Task: estimate the DFT-r2SCAN result for the (001) surface of AgBS2 in C2/c (9.2 Å film).
Answer: valence band maximum below the vacuum level 6.2 eV

Task: estimate the DFT (LDA) result for a Se-on-Ti substitution (SeTi) in tetragonal SrTiO$_{3}$ (1 of 8 replaced) (remark: doubtful: it includes the strain energy of another functional's geometry).
Answer: substitutional energy 8.4 eV

Q: What does DFT-PBEsol give for AuCu$_{2}$In$_{4}$ in C2/m?
A: The formation energy is -0.1 eV atom⁻¹.

Task: estimate the optB88-vdW result for a Li-on-vanadium substitution (Li$_{\mathrm{V}}$) in D022 VAl$_{3}$ (1 of 9 replaced).
Answer: electronic density of states near the Fermi level (within about 0.4 eV) 0.314 states/eV per atom

Q: What does DFT-r2SCAN give for Cu substituting for Ni (next to 9 Ni and 3 Pd) in Co4Pd3Ni3 in P3m1 (11.1% Cu)?
A: The lattice constant a is 2.603 Å, the lattice parameter c is 20.76 Å, the average distance from the impurity site to the 12 nearest atoms is 2.584 Å and the volume change per atom is 0.142 %.

Task: estimate the DFT-r2SCAN result for a (101) slab of Ba$_{4}$SnF$_{10}$ in I4/m (10.3 Å thick film).
Answer: nearest-neighbor distance averaged over all atoms 2.413 Å, slab thickness d between the centres of the outermost atoms 10.21 Å and minimum interatomic distance 2.107 Å

Q: What does DFT-r2SCAN give for La6PSb5 in C2/m?
A: The average volume per atom is 34 Å^3/atom.

Q: What does DFT-HSE06 give for a (11$\bar{2}$0) slab of ordered In$_{0.5}$Al$_{0.5}$P$_{0.75}$As$_{0.25}$ in P3m1 (10.1 Å thick film)?
A: The calculated energy band gap is 2.2 eV.

Task: estimate the r2SCAN+SOC result for a (110) slab of TaIrZn$_{2}$ in F$\bar{4}$3m (8.7 Å thick film).
Answer: work function φ 4.7 eV

Task: estimate the r2SCAN+SOC result for the (110) surface of MgTaIrZn in F-43m (4.4 Å film).
Answer: specific surface energy 1.7 J/m²

Q: What does DFT-r2SCAN give for a neutral Rh antisite on the Al site (RhAl) in WRh$_{2}$Al in P4/mmm (32-atom simulation cell)?
A: The electronic density of states near the Fermi level (within about 0.4 eV) is 0.473 states/eV per atom.

Task: estimate the DFT-r2SCAN result for a (11$\bar{2}$0) slab of TaTi$_{2}$O$_{6}$ in P$\bar{3}$1m (7.4 Å thick film).
Answer: net magnetic moment μ 0.1 μ_B/atom

Task: estimate the TM result for Ag$_{2}$Zn$_{3}$Ga$_{2}$ in C2/m (remark: doubtful: it includes the strain energy of another functional's geometry).
Answer: formation energy 0.0 eV atom⁻¹

Task: estimate the DFT-PBEsol result for a (110) slab of HfFe$_{2}$Ge in Fm$\bar{3}$m (12.5 Å thick film).
Answer: specific surface energy 2.3 J/m²

Q: What does DFT-r2SCAN give for Sn substituting for As in NaH4AsO5 in P21/m (1 in 4)?
A: The calculated widest DOS gap near the Fermi level E$_{F}$ is 3.195 eV and the calculated energy of the lowest unoccupied state relative to the highest occupied state is 0.979 eV.

Task: estimate the SCAN+rVV10 result for MgMnTe$_{2}$ in P$\bar{4}$m2 (remark: not the ground state).
Answer: maximum site-projected spin moment 4.424 Bohr magnetons

Task: estimate the DFT-r2SCAN result for a (010) slab of Hf$_{2}$TiIrO$_{8}$ in Cmm2 (10.1 Å thick film).
Answer: work function φ 5.6 eV

Q: What does r2SCAN0 give for an As-on-Se substitution (AsSe) (site 5 of 8) in ordered Ga$_{0.75}$Al$_{0.25}$Se in P3m1 (1 of 24 replaced)?
A: The calculated widest DOS gap near the Fermi level E$_{F}$ is 0.912 eV and the calculated energy of the lowest unoccupied state relative to the highest occupied state is 0.000 eV.

Task: estimate the DFT-r2SCAN result for a Si-on-Ge substitution (SiGe) in CoNi$_{5}$Ge$_{2}$ in Pbam (1 of 8 replaced).
Answer: lattice constant a 5.000 Å, b lattice parameter 10.01 Å, lattice parameter c 3.509 Å, average distance from the impurity site to the 12 nearest atoms 2.467 Å and volume change per atom -0.718 %

Task: estimate the vdW-DF-C09 result for Zr$_{6}$AlN in R$\bar{3}$ (remark: doubtful: it includes the strain energy of another functional's geometry).
Answer: formation energy -0.6 eV atom⁻¹

Q: What does MACE-MPA-0+D3(BJ) (machine-learned potential) give for Li2SnS3 in Cmc21?
A: The formation energy is -1.0 eV atom⁻¹.

Task: estimate the DFT-HSE06 result for the (100) surface of Cs2Tl3Cl5 in C2/m (20.0 Å film).
Answer: EA 2.0 eV

Task: estimate the DFT-HSE06 result for antiperovskite Cr3GaN in Pm-3m.
Answer: electronic density of states near the Fermi level (within about 0.4 eV) 0.589 states/eV per atom

Q: What does sX-LDA give for Cs2NaMnH6 in P-3m1?
A: The net magnetic moment μ is 0.2 μ_B/atom.